First-principles data

With LDA, we obtain for MgVO3 (space group Cmcm) (+1.6% biaxial strain in the (100) plane) a magnetization M of 0.2 μB per atom.